{"formula": "Mg2ZrSnO6", "sg": "R3", "xc": "MACE-MPA-0 (machine-learned potential)", "bulk modulus K [GPa]": 156}
{"formula": "C16H4F6P2Te2", "sg": "P-1", "xc": "r2SCAN+D3(BJ)", "bulk modulus K [GPa]": 11}
{"formula": "CoCu5", "sg": "P2/m", "xc": "MACE-MPA-0 (machine-learned potential)", "bulk modulus K [GPa]": 139}
{"formula": "AlPd3", "sg": "No. 139", "xc": "DFT (PBEsol)", "bulk modulus K [GPa]": 190}
{"formula": "CaGaPd", "sg": "No. 14", "xc": "r2SCAN meta-GGA", "bulk modulus K [GPa]": 61}
{"formula": "Al4NiPtRu2", "sg": "No. 99", "xc": "r2SCAN meta-GGA", "bulk modulus K [GPa]": 202}
{"formula": "LiTi", "sg": "No. 129", "xc": "PET-MAD-S 1.6 (machine-learned potential)", "bulk modulus K [GPa]": 32}
{"formula": "Sc3Sn", "sg": "No. 221", "xc": "MACE-MPA-0 (machine-learned potential)", "bulk modulus K [GPa]": 62}
{"formula": "N4Na2TiW", "sg": "No. 82", "xc": "DFT (PBEsol)", "bulk modulus K [GPa]": 71}
{"formula": "Al2Co4FeMo", "sg": "No. 166", "xc": "MACE-MPA-0 (machine-learned potential)", "bulk modulus K [GPa]": 229}
{"formula": "IrPbTe4", "sg": "No. 10", "xc": "DFT-LDA", "bulk modulus K [GPa]": 65}
{"formula": "Cd2Cu3Ni3", "sg": "No. 47", "xc": "r2SCAN meta-GGA", "bulk modulus K [GPa]": 149}
{"formula": "P4SbSc5", "sg": "No. 166", "xc": "SevenNet-l3i5 (machine-learned potential)", "bulk modulus K [GPa]": 90}
{"formula": "Fe5Ni2PdPt2", "sg": "No. 123", "xc": "MACE-MPA-0 (machine-learned potential)", "bulk modulus K [GPa]": 194}
{"formula": "GaN8ScY6", "sg": "No. 156", "xc": "SevenNet-0+D3(BJ) (machine-learned potential)", "bulk modulus K [GPa]": 138}
{"formula": "CdCN2", "sg": "R-3m", "xc": "MACE-MPA-0 (machine-learned potential)", "bulk modulus K [GPa]": 90}
{"formula": "MgCdPb2O4", "sg": "Pmm2", "xc": "SevenNet-0+D3(BJ) (machine-learned potential)", "remark": "doubtful: it relaxed to a cell whose proportions differ from the given one's by over 8%", "bulk modulus K [GPa]": 31}
{"formula": "Ca3Cd2Ge4", "sg": "No. 12", "xc": "SevenNet-0 (machine-learned potential)", "bulk modulus K [GPa]": 43}
{"formula": "CoGeIrSi3", "sg": "No. 160", "xc": "DFT (PBEsol)", "bulk modulus K [GPa]": 169}
{"formula": "cadmium aluminum oxide", "sg": "No. 74", "case": "in the unit cell of CdFe2O4", "xc": "PET-OMat-S (machine-learned potential)", "bulk modulus K [GPa]": 99}
{"formula": "CoFe3Pd2", "sg": "No. 12", "xc": "EAM (force field)", "bulk modulus K [GPa]": 165}
{"formula": "Mn2SeTe", "sg": "No. 8", "xc": "PET-OMat-S (machine-learned potential)", "bulk modulus K [GPa]": 35}
{"formula": "BiPd5", "sg": "No. 67", "xc": "r2SCAN meta-GGA", "bulk modulus K [GPa]": 153}
{"formula": "C2TiV2", "sg": "No. 71", "xc": "PET-MAD-S 1.6 (machine-learned potential)", "bulk modulus K [GPa]": 195}
{"formula": "Cr2Mo4Nb3", "sg": "No. 164", "case": "in the unit cell of Nb3W2Mo4", "xc": "DFT (PBEsol)", "bulk modulus K [GPa]": 185}
{"formula": "Co4HfZr", "sg": "No. 216", "xc": "SevenNet-l3i5 (machine-learned potential)", "bulk modulus K [GPa]": 186}
{"formula": "AgIr6Ni", "sg": "No. 123", "xc": "r2SCAN meta-GGA", "bulk modulus K [GPa]": 298}
{"formula": "Bi4Si3", "sg": "No. 215", "xc": "WC", "bulk modulus K [GPa]": 42}
{"formula": "Sr2PdH4", "sg": "I4/mmm", "xc": "DFT-LDA", "bulk modulus K [GPa]": 49}
{"formula": "Fe3Mn", "sg": "No. 166", "xc": "PET-OMat-S (machine-learned potential)", "bulk modulus K [GPa]": 170}
{"formula": "As2K2Si", "sg": "No. 72", "xc": "PET-MAD-S 1.6 (machine-learned potential)", "bulk modulus K [GPa]": 23}
{"formula": "Co4Ga3Mg", "sg": "No. 123", "xc": "MACE-MPA-0 (machine-learned potential)", "bulk modulus K [GPa]": 147}